First-principles data

DFT-HSE06 gives the F-F pair (Fᵢ–Fᵢ) in wurtzite GaN (charge -1, spin 1/2, about Cs symmetry, nucleus: Ga with 4 N at 1.92 to 1.95 Å, 4.02 Å from the atom with the most spin, mean of 2 alike) (remark: the isotropic part lacks core polarization) a ⁶⁹Ga principal hyperfine coupling constant (smallest in magnitude) of -1.46 MHz, a middle principal value of A(⁶⁹Ga) by magnitude of -4.10 MHz and a ⁶⁹Ga A-tensor eigenvalue of largest magnitude of -4.61 MHz.
DFT-HSE06 predicts that a Ni atom occupying a Ga lattice site in monoclinic Ga₂O₃ (charge -1, spin 1, on the Ga site with 6 O at a mean 2.00 Å, about Cs symmetry, nucleus: Ga with 6 O at 1.95 to 2.09 Å, 3.06 Å from the atom with the most spin, mean of 2 alike) (remark: the isotropic part lacks core polarization) has a ⁶⁹Ga principal hyperfine coupling constant (smallest in magnitude) of -5.00 MHz, a middle principal value of A(⁶⁹Ga) by magnitude of -6.45 MHz and a ⁶⁹Ga A-tensor eigenvalue of largest magnitude of -6.65 MHz.
DFT-HSE06 gives the F-F pair (F(O)–Fᵢ) in Ga1 In1 O4 Zn1 in P2/m, no. 10 (Ga and Zn ordered in rows, charge +1, spin 1/2, on the O site with 2 Ga and 2 Zn at a mean 1.99 Å, about C1 symmetry, nucleus: Ga with 4 O at 1.81 to 1.86 Å, 1.81 Å from the atom with the most spin) (remark: the isotropic part lacks core polarization) a ⁶⁹Ga principal hyperfine coupling constant (smallest in magnitude) of -62.4 MHz, a middle principal value of A(⁶⁹Ga) by magnitude of -62.7 MHz and a ⁶⁹Ga A-tensor eigenvalue of largest magnitude of -65.4 MHz.
DFT-HSE06 predicts that a Ga vacancy in zinc-blende GaP (charge -2, spin 1/2, about C3v symmetry, nucleus: Ga with 4 P at 2.36 to 2.39 Å, 2.36 Å from the atom with the most spin, mean of 3 alike) (remark: the isotropic part lacks core polarization) has a ⁶⁹Ga principal hyperfine coupling constant (smallest in magnitude) of -36.7 MHz, a middle principal value of A(⁶⁹Ga) by magnitude of -43.2 MHz and a ⁶⁹Ga A-tensor eigenvalue of largest magnitude of -46.6 MHz.
DFT-HSE06 predicts that a C interstitial in zinc-blende GaAs (charge +1, spin 1/2, about C2v symmetry, nucleus: Ga with 4 As at 2.44 to 2.45 Å, 6.21 Å from the atom with the most spin, mean of 2 alike) (remark: the isotropic part lacks core polarization) has a ⁶⁹Ga principal hyperfine coupling constant (smallest in magnitude) of 10.0 MHz, a middle principal value of A(⁶⁹Ga) by magnitude of 10.1 MHz and a ⁶⁹Ga A-tensor eigenvalue of largest magnitude of 11.3 MHz.